compound; symmetry; case; theory; remark; result
RuNiBaGe₂; I4̄m2; iron on the ruthenium site (FeRu), site fraction 1/5; r2SCAN-L; doubtful: it includes the strain energy of another functional's geometry; substitution energy E_sub 0.79 eV
(001)-oriented Sc₂Se₃ surface; Fddd; film 5.7 angstroms in thickness; N12; -; VBM depth below vacuum 4.89 eV
Ta₄Ba₅O₁₅; P3̄m1; tin on the tantalum site (SnTa) (3-fold site), site fraction 1/4; r2SCAN+D3(BJ); -; "total spin magnetic moment of the cell 1 Bohr magnetons; maximum site-projected spin moment 0.331 Bohr magnetons"
(010)-oriented Hg₅Se₃Te₂ surface; Imm2; film 11.1 angstroms in thickness; HSEsol; -; electron affinity 4.71 eV
Sn₄CuPd; Fmmm; silver on the copper site (AgCu), site fraction 1/4; r2SCAN meta-GGA; -; electronic DOS in a window of about ±0.4 eV centered on the Fermi energy 0.382 states/eV per atom
GaCsBr₄; Pnma; neutral cesium vacancy defect (VCs), 24-atom simulation cell; DFT (PBEsol); doubtful; "total spin magnetic moment of the cell 0.311 Bohr magnetons; maximum site-projected spin moment 0.107 Bohr magnetons"
Mn₅MgO₈; I4̄m2; iron on the manganese site (FeMn) (site 1 of 2), site fraction 1/10; HSE06 hybrid DFT; "not the ground state; doubtful"; calculated largest E_g near the Fermi energy 1.616 eV
Bi₅PtSr₈; I4̄; neutral strontium self-interstitial (Srᵢ), 28-atom simulation cell; HSE06 hybrid DFT; -; electronic DOS in a window of about ±0.4 eV centered on the Fermi energy 0.022 states/eV per atom
Sn₂CuAu; P3̄m1; neutral tin vacancy defect (VSn) (next to 6 Au), supercell size: 36 atoms, reference: pure elements; DFT (PBEsol); doubtful; formation energy E_f 1.40 eV
Al₄Ti₂Sc; I4/mmm; zirconium on the titanium site (ZrTi), site fraction 1/8; PET-MAD-S 1.6 (machine-learned potential); -; substitution energy E_sub 0.19 eV
(110)-oriented ZnCuLaMg surface; F4̄3m; film 12.2 angstroms in thickness; HISS; doubtful: it includes the strain energy of another functional's geometry; E_surf 0.98 J m-2
ZnMgO₂; P4/nmm; -; r2SCAN+rVV10; -; cell volume per atom 9.4 Å3/atom
(112̄0)-oriented Ga₄Ni₂CoCa surface; R3̄m; film 4.0 angstroms in thickness; r2SCAN meta-GGA; -; "⟨d_NN⟩ 2.464 Å; slab thickness between the outermost nuclei 2.411 Å; closest atom–atom distance 2.369 Å"
Sc3RhPd2Ga3; P-62m; -; BEEF-vdW; -; calculated band gap 0.00 eV
Pb2TiSnO6; R3; Al substituting for Pb (site 2 of 2), 1 in 8; r2SCAN meta-GGA; doubtful: a label or description may not fit the structure that was computed; "avg. dopant–NN distance (3 neighbors) 1.846 Å; change in cell volume per atom -2.996 %"
IrRu₅W₂; I4/mmm; neutral ruthenium vacancy defect (VRu) (next to 8 Ru and 4 W), supercell size: 32 atoms, reference: pure elements; DFT (PBEsol); -; formation energy E_f 3.07 eV
ScPS₄; -; lead on the scandium site (PbSc) in a sheet, site fraction 1/6; r2SCAN meta-GGA; -; electron affinity 6.36 eV
Sc₃P₂; Pnma; arsenic on the phosphorus site (AsP) (7-fold site), site fraction 1/16; DFT (PBEsol); -; substitution energy E_sub 0.42 eV
CoMnS₂; P4̄m2; -; HSEsol; -; "electronic DOS in a window of about ±0.2 eV centered on the Fermi energy 0.182 states/eV per atom; average electron speed at the Fermi level 5.764 10⁵ m/s"
Al₅TaTi₄; P4/mmm; -; r2SCAN+SOC; -; electronic DOS in a window of about ±0.2 eV centered on the Fermi energy 0.714 states/eV per atom
TiCl₂; R3m; 2D sheet, 3 monolayers; TASK; -; electron affinity 3.13 eV
InAu₃Mg₄; R3̄m; manganese on the magnesium site (MnMg) (next to 5 Au, 3 In and 6 Mg), with 6.25% manganese; r2SCAN meta-GGA; -; "lattice parameter along the a axis 4.695 Å; c-axis length 23.17 Å; avg. dopant–NN distance (14 neighbors) 3.065 Å; change in cell volume per atom -0.556 %"
PtFeTa₄; P4/mcc; -; r2SCAN meta-GGA; -; "lattice parameter along the a axis 6.207 Å; c-axis length 5.144 Å"
Au₃FrSe₂; C2/m; -; r2SCAN meta-GGA; -; bulk modulus K 13 GPa